When Cu2Pt2Co (P-3m1) (in the unit cell of CoNi2Cu2) is calculated with PBEsol, the mean nearest-neighbour distance is 2.426 Å and the Pt-site bond length averaged over the 12 nearest neighbours is 2.498 Å.

When α-SnO (P4/nmm) (+1.2% shear, axes [001] and [110]) is calculated with r2SCAN+D3(BJ), the mean nearest-neighbour distance is 2.216 Å, the shortest O–neighbor distance in the first coordination shell is 2.216 Å and the d_max from O to its first coordination shell is 2.217 Å.

When Li8AuCu (I4_1/a) (+1% biaxial (001) strain at constant perpendicular cell length) is calculated with r2SCAN, the mean nearest-neighbour distance is 2.741 Å, the shortest Au–neighbor distance in the first coordination shell is 2.792 Å and the d_max from Au to its first coordination shell is 2.823 Å.

We ran HSE06 on BeMgSi2As4 (I-4) (-3% biaxial (001) strain at constant perpendicular cell length) and found that its mean nearest-neighbour distance is 2.292 Å, its shortest Mg–neighbor distance in the first coordination shell is 2.488 Å and its d_max from Mg to its first coordination shell is 2.488 Å.

When Co2FeB (Pnma) (+1% biaxial (100) strain at constant perpendicular cell length) is calculated with PBEsol, the mean nearest-neighbour distance is 2.043 Å, the shortest Co–neighbor distance in the first coordination shell is 2.025 Å and the d_max from Co to its first coordination shell is 2.043 Å.

We ran HSE06 on SbInO3 (Pnma) (+2.4% shear, axes [010] and [001]) and found that its mean nearest-neighbour distance is 2.053 Å, its shortest Sb–neighbor distance in the first coordination shell is 2.004 Å and its d_max from Sb to its first coordination shell is 2.049 Å.

We ran r2SCAN+D3(BJ) on W3NbS6Te2 (Imm2) (on the lattice of W3VS6Te2) and found that its mean nearest-neighbour distance is 2.453 Å and its Nb-site bond length averaged over the 6 nearest neighbours is 2.446 Å.

When Al4Pt2WTi (Pmm2) (-3% biaxial (001) strain at constant perpendicular cell length) is calculated with r2SCAN, the mean nearest-neighbour distance is 2.624 Å, the shortest Pt–neighbor distance in the first coordination shell is 2.585 Å and the d_max from Pt to its first coordination shell is 2.833 Å.

We ran r2SCAN on Ni3CaSi2 (P6/mmm) (+2% biaxial (10-10) strain at constant perpendicular cell length) and found that its mean nearest-neighbour distance is 2.466 Å, its shortest Ni–neighbor distance in the first coordination shell is 2.350 Å and its d_max from Ni to its first coordination shell is 2.641 Å.

We ran r2SCAN on Sc2TaNbO8 (Pnc2) (+2.4% biaxial strain in the (001) plane, other dimensions held) and found that its mean nearest-neighbour distance is 1.986 Å, its shortest Nb–neighbor distance in the first coordination shell is 1.895 Å and its d_max from Nb to its first coordination shell is 2.192 Å.

We ran r2SCAN on La3RuSn (Fmmm) (on the lattice of La3RuGa) and found that its mean nearest-neighbour distance is 2.944 Å and its mean first-shell distance at the Sn site is 2.795 Å.

We ran r2SCAN on InAl5P6 (C222) (-2.25% biaxial strain in the (001) plane, other dimensions held) and found that its mean nearest-neighbour distance is 2.348 Å, its shortest P–neighbor distance in the first coordination shell is 2.330 Å and its d_max from P to its first coordination shell is 2.490 Å.

When TiPtS4 (P-3m1) (on the lattice of SnPtS4) is calculated with HSE06+D3, the mean nearest-neighbour distance is 2.420 Å and the Ti-site bond length averaged over the 6 nearest neighbours is 2.456 Å.

When SnY4GeSe2 (P2/m) (in the unit cell of Sc4SnGeSe2) is calculated with r2SCAN, the mean nearest-neighbour distance is 2.783 Å and the Y-site bond length averaged over the 6 nearest neighbours is 2.805 Å.

When CdGeAs2 (Amm2) (on the lattice of CdSiAs2) is calculated with r2SCAN, the mean nearest-neighbour distance is 2.453 Å and the Ge-site bond length averaged over the 4 nearest neighbours is 2.477 Å.

When Bi2Sb2STe5 (P2/m) (+1.5% biaxial (001) strain at constant perpendicular cell length) is calculated with HSE06+D3, the mean nearest-neighbour distance is 3.010 Å, the shortest Bi–neighbor distance in the first coordination shell is 3.042 Å and the d_max from Bi to its first coordination shell is 3.187 Å.

When corundum-type In2O3 (R-3c) (+6.75% shear strain between [1-100] and [11-20]) is calculated with HSE06, the mean nearest-neighbour distance is 2.111 Å, the shortest O–neighbor distance in the first coordination shell is 2.104 Å and the d_max from O to its first coordination shell is 2.302 Å.

We ran r2SCAN on Cs2GeCl3Br (I4mm) (in the unit cell of Cs2SnCl3Br) and found that its mean nearest-neighbour distance is 2.972 Å and its Ge-site bond length averaged over the 6 nearest neighbours is 2.761 Å.

We ran r2SCAN on zinc-blende HgSe (F-43m) (+4.5% shear, axes [001] and [110]) and found that its mean nearest-neighbour distance is 2.681 Å, its shortest Se–neighbor distance in the first coordination shell is 2.681 Å and its d_max from Se to its first coordination shell is 2.684 Å.

We ran r2SCAN on Cr5NiSe8 (P2/m) (on the lattice of Cr5NiS8) (remark: doubtful) and found that its mean nearest-neighbour distance is 2.423 Å and its mean first-shell distance at the Se site is 2.462 Å.

We ran r2SCAN on Pt4Zr2HfGe4 (Immm) (in the unit cell of HfZr2Ni4Ge4) and found that its mean nearest-neighbour distance is 2.466 Å and its Pt-site bond length averaged over the 10 nearest neighbours is 2.656 Å.

When Rb2Cu6SnGe (R3m) (on the lattice of Rb2Au6SnGe) is calculated with r2SCAN, the mean nearest-neighbour distance is 2.755 Å and the mean first-shell distance at the Cu site is 2.625 Å.

We ran PBEsol on PtRbO6I (P312) (in the unit cell of KPtO6I) and found that its mean nearest-neighbour distance is 2.022 Å and its Rb-site bond length averaged over the 6 nearest neighbours is 2.722 Å.

We ran r2SCAN on TaRhAu (I4mm) (-3.6% biaxial strain in the (001) plane, other dimensions held) and found that its mean nearest-neighbour distance is 2.661 Å, its shortest Ta–neighbor distance in the first coordination shell is 2.611 Å and its d_max from Ta to its first coordination shell is 3.245 Å.